LAK on r2SCAN geometries run on In-Ga-Zn oxide (amorphous, 1:4:1 metal atomic ratio), O atom (neighbours Ga at 1.86 Å (which has 5 O), Ga at 1.86 Å (3 O); 3.15 Å from the defect) at an O vacancy (charge 0; the missing O was bonded to 3 Ga; nearest metals Ga at 1.5 Å, Ga at 1.7 Å, Ga at 2.5 Å, Ga at 3.3 Å and Ga at 3.5 Å) (remark: such values missed their lab check; a learned potential made the glass) finished: ¹⁷O QCC (C_Q) = 6.25 MHz, electric field gradient asymmetry parameter = 0.41
r2SCAN with semicore states run on amorphous In-Ga-Zn oxide (In:Ga:Zn = 2:3:1), O atom (bonded to 2 In and 1 Ga at 1.91 to 2.05 Å), defect-free, quenched sample 4 (remark: such values missed their lab check; a learned potential made the glass) finished: ¹⁷O QCC (C_Q) = 5.57 MHz
LAK on r2SCAN geometries run on amorphous In-Ga oxide (In:Ga = 2:1), O atom (bonded to 3 In and 1 Ga; 2.79 Å from the defect) at an O vacancy with one H 2.8 Å away (charge -1; as H on metal; the missing O was bonded to 2 In and 2 Ga; the metals nearest to the vacant site are In at 1.8 Å, Ga at 1.9 Å, In at 2.2 Å, Ga at 2.5 Å and Ga at 3.6 Å) (remark: such values missed their lab check; a learned potential made the glass; metals trap two of the electrons, and in HSE06 such forms are almost never as stable as charge +1; includes a lasting rearrangement of the glass) finished: ¹⁷O QCC (C_Q) = -2.44 MHz
LAK on r2SCAN geometries run on amorphous form of InGaZnO4, O atom (bonded to 1 In, 1 Ga and 1 Zn; 2.53 Å from the defect) at an O vacancy holding one H (charge -1; as H on metal; the missing O was bonded to 1 In, 1 Ga and 1 Zn; nearest metals Ga at 1.7 Å, Zn at 1.7 Å, In at 2.4 Å, Ga at 2.6 Å and In at 2.9 Å) (remark: such values missed their lab check; a learned potential made the glass; it may ionize in a larger cell; metals trap two of the electrons, and in HSE06 such forms are almost never as stable as charge +1) finished: ¹⁷O QCC (C_Q) = 4.39 MHz
LAK on r2SCAN geometries run on amorphous In-Zn oxide (In:Zn = 1:2), O atom (bonded to 2 In and 2 Zn; 3.38 Å from the defect) at interstitial H (charge -1; as a hydroxyl; nearest metals Zn at 2.3 Å, Zn at 2.4 Å, In at 2.8 Å, Zn at 3.0 Å and In at 3.0 Å) (remark: such values missed their lab check; a learned potential made the glass; it may ionize in a larger cell; metals trap two of the electrons, and in HSE06 such forms are almost never as stable as charge +1) finished: ¹⁷O QCC (C_Q) = -0.65 MHz
LAK on r2SCAN geometries run on amorphous gallium zinc oxide with an atomic Ga:Zn ratio of 2:1, O atom (bonded to 3 Ga; 3.34 Å from the defect) at an O vacancy holding one H (charge -1; as H on metal; the missing O was bonded to 2 Ga and 2 Zn; nearest metals Ga at 1.6 Å, Ga at 2.1 Å, Zn at 2.4 Å, Zn at 3.3 Å and Zn at 3.4 Å) (remark: such values missed their lab check; a learned potential made the glass; metals trap two of the electrons; includes a lasting rearrangement of the glass) finished: ¹⁷O QCC (C_Q) = 4.38 MHz
r2SCAN with semicore states run on amorphous indium gallium oxide with an atomic In:Ga ratio of 1:2, O atom (bonded to 3 In and 1 Ga at 1.89 to 2.36 Å), no defects, quench #4 (remark: such values missed their lab check; a learned potential made the glass; the sign means little, as η is near 1) finished: ¹⁷O QCC (C_Q) = 2.92 MHz
HSE06 on r2SCAN geometries run on amorphous gallium zinc oxide with an atomic Ga:Zn ratio of 1:1, O atom (bonded to 2 Ga and 1 Zn; to 2 Ga and 2 Zn without the defect; 3.25 Å from the defect) at an O vacancy (charge 0; the missing O was bonded to 4 Zn; nearest metals Zn at 1.8 Å, Zn at 1.8 Å, Zn at 1.9 Å, Zn at 3.0 Å and Ga at 3.3 Å) (remark: such values missed their lab check; a learned potential made the glass) finished: ¹⁷O QCC (C_Q) = 3.40 MHz
LAK on r2SCAN geometries run on amorphous indium gallium oxide with an atomic In:Ga ratio of 1:5, O atom (bonded to 3 Ga; 2.79 Å from the defect) at an O vacancy holding two H (charge +2; as one H on metal and a hydroxyl; the missing O was bonded to 3 Ga; nearest metals Ga at 1.8 Å, Ga at 2.1 Å, Ga at 2.1 Å, Ga at 3.1 Å and Ga at 3.6 Å) (remark: such values missed their lab check; a learned potential made the glass) finished: ¹⁷O QCC (C_Q) = 3.97 MHz
DFT-r2SCAN run on amorphous Ga-Zn oxide (Ga:Zn = 5:1), O atom (bonded to 2 Ga and 1 Zn; 3.98 Å from the defect) at interstitial H (charge +1; as a hydroxyl; nearest metals Ga at 2.3 Å, Zn at 2.3 Å, Ga at 2.7 Å, Ga at 3.0 Å and Ga at 3.6 Å) (remark: such values missed their lab check; a learned potential made the glass) finished: ¹⁷O QCC (C_Q) = 5.65 MHz, electric field gradient asymmetry parameter = 0.25
HSE06 on r2SCAN geometries run on amorphous indium zinc oxide with an atomic In:Zn ratio of 2:1, O atom (bonded to 2 In and 2 Zn; 3.04 Å from the defect) at an O vacancy (charge +2; the missing O was bonded to 3 In; nearest metals In at 2.3 Å, In at 2.7 Å, In at 2.8 Å, Zn at 2.9 Å and Zn at 3.0 Å) (remark: such values missed their lab check; a learned potential made the glass; includes a lasting rearrangement of the glass) finished: ¹⁷O QCC (C_Q) = 3.95 MHz